Simulation summary

1. PdAuIn2 (P-3m1, No. 164), -3% isotropic strain within the (0001) plane: r2SCAN average DOS within approximately ±0.2 eV of the Fermi level 0.469 states/eV per atom, avg. Fermi velocity vF 8.559 10⁵ m/s, total energy per atom referenced to zero strain 12.87 meV per atom, half-trace of the in-plane stress tensor (compression negative) -2.587 GPa
2. Au4CuGa (Cmmm, No. 65): optB86b-vdW average DOS within approximately ±0.2 eV of the Fermi level 0.331 states/eV per atom
3. TiV3 (P4/nmm, No. 129): HSE06 average DOS within approximately ±0.2 eV of the Fermi level 1.240 states/eV per atom
4. LaIrCuZn (R3m, No. 160), fixed SrIrCuZn cell: PBEsol average DOS within approximately ±0.2 eV of the Fermi level 0.512 states/eV per atom, avg. Fermi velocity vF 4.200 10⁵ m/s
5. Ni2AuIn (P4/mmm, No. 123): r2SCAN (remark: doubtful: the average over energy may be far from the value at the Fermi level itself, and can even change the other way) average DOS within approximately ±0.2 eV of the Fermi level 0.306 states/eV per atom
6. Cr2SiMoC4 (P3m1, No. 156), fixed Ti2SiMoC4 cell: LAK average DOS within approximately ±0.2 eV of the Fermi level 0.298 states/eV per atom, degree of spin polarisation around EF 8.79 %, maximum spin magnetic moment on a single atom 2.617 μB
7. MoS3 (molybdenum(VI) sulfide) (Imma, No. 74), -1% isotropic strain within the (001) plane: LDA average DOS within approximately ±0.2 eV of the Fermi level 0.730 states/eV per atom
8. In2C3 (C2/m, No. 12): PBEsol average DOS within approximately ±0.2 eV of the Fermi level 0.099 states/eV per atom